| formula | case | functional | mean bond distance of the stretching bonds [angstrom] |
|---|---|---|---|
| α-cristobalite SiO$_2$(101) surface with 4.9 single silanol groups per nm² | band of the O-H stretch of hydrogen-bonded OH bonded to Si (the highest in wavenumber of 4 such; one mode per cell) at the reacting site before the step Si-O-H* + HfCl4 → Si-O-HfCl3* + HCl (earlier: SiCl4 binds at O-H and loses Cl as HCl, then H2O replaces the grafted group's Cl with OH, releasing HCl (three times)), cell area 1.6 nm² | rev-vdW-DF2 | 0.982 |